Computed values

Crystal; Case; Method; Post-reaction HOMO level of the slab relative to E_vac (any gaseous by-product removed) [eV]; Energy of the slab's lowest unoccupied state relative to the vacuum level after reaction and removal of any gas-phase product [eV]; Change in slab dipole per cell along the outward normal from before to after the step, once any volatile product has left [e Å]
α-cristobalite SiO2(101) with a single-silanol density of 4.9 nm⁻²; "reaction O-WF5* + MeOH → O-WF4(OMe)* + HF (co-reactant's ligand exchange; following O-H* + WF6 → O-WF5* + HF; the grafted W is bonded to one O of the surface), A_cell = 1.63 nm²"; r2SCAN+rVV10; -8.11; -4.26; 0.31